Calculated properties

Nb (Im-3m), Pd on Nb's site at the coherent twin boundary on (112), after sliding sideways from the ideal structure / DFT-r2SCAN (remark: not checked against measurements) / segregation energy at the site closest to the fault plane (negative = bound): 0.001 eV
gaseous MgEt(NH2), name: amido(ethyl)magnesium / binary-encounter-Bethe (BEB) theory on Hartree-Fock orbitals with an ωB97M-V threshold (remark: not checked against measurements) / electron-impact TICS at 70 eV: 11.6 Å² / electron-impact TICS at 100 eV: 11.1 Å² / electron-impact TICS at 200 eV: 8.53 Å² / electron-impact TICS at 500 eV: 4.89 Å² / electron-impact TICS at 1000 eV: 2.94 Å²
a-Al2O3 on a-InGaZnO4, Al atom (bonded to 3 O at 1.72 to 1.74 Å and 1 N at 2.00 Å; bonded to the added N; 3.8 Å into the amorphous Al2O3 from the interface) at an O vacancy with added N (charge +3; spin moment 2 μB; 2.2 Å into the amorphous Al2O3 from the interface) in a stack / HSE06 ΔSCF (remark: atoms' shifts narrowly missed their lab check; one small model of the interface; the mean of any spin-split line; includes a wider rearrangement of the stack; atoms move off their sites; the frozen core made Al's shifts 12% off in test molecules) / Al 2p core-level shift (CLS) referenced to the same atom in the defect-free cell: 1.36 eV
a-TiO2 with an OH site density of 4.1 sites/nm², reaction [C6H6N]* + MoO2Cl2 → Cl* + [C6H6N]MoO2Cl at a full inhibitor layer of aniline (bound by aniline + OH* → C6H6N* + H2O; 2.7 per nm²), less one molecule per cell,, 1.46 nm² cell / HSE06-D3(BJ)//r2SCAN+rVV10 (remark: not checked against measurements; one patch of a glass that a learned potential made; the separated products may be too high) / ΔE_rxn (separated reactants → separated products): -0.29 eV
silicon (Si) (Fd-3m), Sb substituting for Si at the (111) coherent twin boundary, charge 0, with its carrier, as in a heavily doped crystal / r2SCAN (VASP) (remark: not checked against measurements) / segregation energy at the site closest to the fault plane (negative = bound): -0.049 eV
substitutional N at the O site in an amorphous SiO2 stack between Mo(110) electrodes with 1.8 extra O/nm², 8.9 Å from the electrode's outer plane at interface 1, in the amorphous SiO2, at a site bonded to 2 Si, 8.9×10¹³ per cm² / LAK (remark: one site in one model) / defect charge q for the Fermi level at that of the electrode: -1 e / ΔN_Bader of the electrode due to the defect (positive for electrons gained): -0.36 / Bader charge of the N atom: -2.31 e
Mo(110), with half a layer of O in threefold hollows (2×1), etch step HF(g) → F (on 2 Mo) + H (on 1 O) (HF splitting its H-F bond, starting over Mo and O), 1.12 nm² cell / r2SCAN+rVV10 / ΔE_ZPE for the barrier measured from the adsorbed state: -0.07 eV / zero-point energy correction to the transition-state energy, relative to the separated reactants: -0.02 eV / zero-point correction to the adsorption energy before reaction: 0.06 eV / reaction ZPE change, ΔZPE_rxn (product minus separated reactants): 0.09 eV
amorphous Si3N4 surface with 4.3 NH2 and 4.3 NH groups per nm², surface Si atom (bonded to 3 N, and to F of the adsorbate; 2.4 Å below the adsorbate-free surface's top heavy atom) beside reacted NF3 (split into N2 (with N from the slab, with no bond to the surface), 2 × F (on Si) and HF (with H from the slab, with no bond to the surface)), coverage 0.86 per nm² / r2SCAN ΔSCF on r2SCAN+rVV10 geometries (remark: its lab check passed, but had no case like this; one small patch, and a learned potential made the glass; the surface is metastable, as it has a lower form; other products may be lower) / Si 2p3/2 core ionization energy (relative to the vacuum level of the surface with no adsorbate, calibrated using one experimental peak): 105.76 eV / Si 2p3/2 relative binding energy (substrate line set to zero): 0.53 eV / Si 2p3/2 BE shift from the substrate line (initial-state part only): 0.16 eV / ΔBE_final(Si 2p3/2) vs. substrate peak: 0.37 eV
4-layer stack of InSe in AbbA BccB CaaC AbbA stacking, sites lettered from the bottom, anions in capitals, doped by two symmetric gates, carriers at 300 K, atoms held fixed / rev-vdW-DF2 (remark: not checked against measurements) / carrier fraction in layer 1 (counted from the bottom) at 3×10¹³ cm⁻² hole doping: 0.19 / carrier fraction in layer 2 (counted from the bottom) at 3×10¹³ cm⁻² hole doping: 0.30 / carrier fraction in layer 3 (counted from the bottom) at 3×10¹³ cm⁻² hole doping: 0.31 / carrier fraction in layer 4 (counted from the bottom) at 3×10¹³ cm⁻² hole doping: 0.20 / carrier fraction in layer 1 (counted from the bottom) at 1×10¹³ cm⁻² hole doping: 0.17 / carrier fraction in layer 2 (counted from the bottom) at 1×10¹³ cm⁻² hole doping: 0.33
a-SiC:H with 42 at.% H (modeled as Si40C44H60), one Kr atom, at one cell's bottleneck, centred 1.53 Å from the nearest atom of the undisturbed glass, closest contact Kr to H 2.46 Å / transition-state theory on r2SCAN+rVV10 (remark: not checked against measurements; the glass is a bond-switching model; uncertain by an order of magnitude or more; a real film may be far more permeable) / cell-specific log10 permeability (mol/(m s Pa), dilute gas, T = 25 °C): -42.6 / cell-specific log10 permeability (mol/(m s Pa), dilute gas, T = 200 °C): -32.1 / cell-specific log10 permeability (mol/(m s Pa), dilute gas, T = 400 °C): -26.8
H2 adsorbed on Ru(0001) precovered with 1.3 (Cp) per nm², 1.59 nm² cell / RPBE//rev-vdW-DF2 (remark: the same calculation in rev-vdW-DF2 missed its lab check on clean surfaces) / surface binding energy of the adsorbate, Eb (negative if bound): -0.21 eV
wurtzite ZnO (P63mc), interstitial Mo / DFT-r2SCAN (remark: the spin is unsure; a lower state may be missing) / number of unpaired electrons in the +3 charge state: 3
solid Al(thf)Br3, molecular crystal, space group P21, an ordered model of a disordered crystal / rev-vdW-DF2 (remark: this method missed its lab check on differences between like compounds; this functional's sublimation energies depend on the pseudopotentials) / static-lattice sublimation energy: 107.1 kJ/mol / heat of sublimation at 298 K: 103.2 kJ/mol / energy cost of breaking up the lattice into free molecules without geometry relaxation: 115.6 kJ/mol / single-molecule energy change on optimisation in vacuo from the solid-state geometry: -8.4 kJ/mol
the reaction SiClI3* → SiI3* + Cl* on Si-terminated CoSi2(111) / RPBE//rev-vdW-DF2 (remark: the reactant is unbound in this method, so this means little) / activation energy (Ea) relative to the adsorbed reactant state: 1.02 eV
wurtzite-structure AlN containing 16.7 at.% magnesium and 8.33 at.% vanadium relative to total cations, stress-free, one quasi-random Al36Mg8V4N48 cell, uniform polarization reversal through the layered hexagonal structure / r2SCAN+rVV10 / transition-state cell volume normalized per cation site: 20.33 Å3 / lattice parameter ratio c/a of the transition-state structure: 1.301 / calculated electronic band gap (at the transition state): 0.32 eV
a-HfO2 with an OH site density of 6.7 sites/nm², reaction O-H* + BCl3 → O-BCl2* + HCl, 1.19 nm² cell / HSE06-D3(BJ)//r2SCAN+rVV10 (remark: r2SCAN+rVV10 missed its lab check on barriers; one patch of a glass that a learned potential made; the products lie above the transition state; the saddle covers only an earlier part of the step) / apparent activation energy relative to the separated reactants: -2.04 eV